r2SCAN gives monoclinic YMg3Ru in P21/m, no. 11 an Y 4d contribution to N(E_F) in states per eV per Y atom of 0.72 and a Ru 4d contribution to N(E_F) in states per eV per Ru atom of 0.83. r²SCAN+U gives orthorhombic BiCu2O4 in Fddd, no. 70 a Bi 6s contribution to N(E_F) in states per eV per Bi atom of 0.28, a Bi 6p contribution to N(E_F) in states per eV per Bi atom of 0.015, a Cu 3d contribution to N(E_F) in states per eV per Cu atom of 0.12 and an O 2p contribution to N(E_F) in states per eV per O atom of 0.33. r2SCAN predicts that tetragonal La4S7 in I-42m, no. 121 has a La 5d contribution to N(E_F) in states per eV per La atom of 0.017, a La 4f contribution to N(E_F) in states per eV per La atom of 0.013 and a S 3p contribution to N(E_F) in states per eV per S atom of 0.12. r²SCAN+rVV10 gives orthorhombic Zr2GaTe in Cmcm, no. 63 a Zr 4d contribution to N(E_F) in states per eV per Zr atom of 0.59, a Ga 4s contribution to N(E_F) in states per eV per Ga atom of 0.006, a Ga 4p contribution to N(E_F) in states per eV per Ga atom of 0.095, a Te 5s contribution to N(E_F) in states per eV per Te atom of 0.008 and a Te 5p contribution to N(E_F) in states per eV per Te atom of 0.062. r2SCAN predicts that tetragonal Ca2PdAu3Al4 in P-4m2, no. 115 has a Ca 3d contribution to N(E_F) in states per eV per Ca atom of 0.50, a Pd 4d contribution to N(E_F) in states per eV per Pd atom of 0.21, an Au 5d contribution to N(E_F) in states per eV per Au atom of 0.098 and an Al 3p contribution to N(E_F) in states per eV per Al atom of 0.55. r2SCAN gives WMo7 in R-3m a W 5d contribution to N(E_F) in states per eV per W atom of 0.36 and a Mo 4d contribution to N(E_F) in states per eV per Mo atom of 0.44. r²SCAN+rVV10 predicts that tetragonal La4PTe3 in I4/mmm, no. 139 has a La 5d contribution to N(E_F) in states per eV per La atom of 0.73, a La 4f contribution to N(E_F) in states per eV per La atom of 0.14, a P 3p contribution to N(E_F) in states per eV per P atom of 0.070, a Te 5s contribution to N(E_F) in states per eV per Te atom of 0.003 and a Te 5p contribution to N(E_F) in states per eV per Te atom of 0.055. r2SCAN predicts that triclinic Ag3(PO4)2 in P-1, no. 2 has an Ag 4d contribution to N(E_F) in states per eV per Ag atom of 0.19, a P 3p contribution to N(E_F) in states per eV per P atom of 0.005 and an O 2p contribution to N(E_F) in states per eV per O atom of 0.071. r2SCAN gives tetragonal TaV2Fe3 in P4/mmm, no. 123 a Ta 5d contribution to N(E_F) in states per eV per Ta atom of 0.66, a V 3d contribution to N(E_F) in states per eV per V atom of 0.60 and a Fe 3d contribution to N(E_F) in states per eV per Fe atom of 0.54. r2SCAN gives orthorhombic Ti5Ge4 in Pnma, no. 62 a Ti 3d contribution to N(E_F) in states per eV per Ti atom of 0.83, a Ge 4s contribution to N(E_F) in states per eV per Ge atom of 0.006 and a Ge 4p contribution to N(E_F) in states per eV per Ge atom of 0.073. r2SCAN predicts that rhombohedral Sr6Cr9O2S22 in R-3, no. 148 has a Sr 4d contribution to N(E_F) in states per eV per Sr atom of 0.088, a Cr 3d contribution to N(E_F) in states per eV per Cr atom of 0.95, an O 2p contribution to N(E_F) in states per eV per O atom of 0.40 and a S 3p contribution to N(E_F) in states per eV per S atom of 0.48. r2SCAN predicts that Hf2WAl in P4/mmm has a Hf 5d contribution to N(E_F) in states per eV per Hf atom of 0.40, a W 5d contribution to N(E_F) in states per eV per W atom of 0.65 and an Al 3p contribution to N(E_F) in states per eV per Al atom of 0.27. r2SCAN predicts that orthorhombic Mg6ZrBi in Amm2, no. 38 has a Zr 4d contribution to N(E_F) in states per eV per Zr atom of 1.40, a Bi 6s contribution to N(E_F) in states per eV per Bi atom of 0.017 and a Bi 6p contribution to N(E_F) in states per eV per Bi atom of 0.30. r2SCAN gives hexagonal Sc2Fe3Ge in P63/mmc, no. 194 a Sc 3d contribution to N(E_F) in states per eV per Sc atom of 0.091, a Fe 3d contribution to N(E_F) in states per eV per Fe atom of 0.21, a Ge 4s contribution to N(E_F) in states per eV per Ge atom of 0.009 and a Ge 4p contribution to N(E_F) in states per eV per Ge atom of 0.061. r2SCAN gives tetragonal Sc4Ru5Sn in P4/mmm, no. 123 a Sc 3d contribution to N(E_F) in states per eV per Sc atom of 0.30, a Ru 4d contribution to N(E_F) in states per eV per Ru atom of 0.60, a Sn 5s contribution to N(E_F) in states per eV per Sn atom of 0.016 and a Sn 5p contribution to N(E_F) in states per eV per Sn atom of 0.11. r2SCAN predicts that monoclinic Y2Sc3Cu2 in C2/m, no. 12 has an Y 4d contribution to N(E_F) in states per eV per Y atom of 0.81, a Sc 3d contribution to N(E_F) in states per eV per Sc atom of 0.66 and a Cu 3d contribution to N(E_F) in states per eV per Cu atom of 0.066.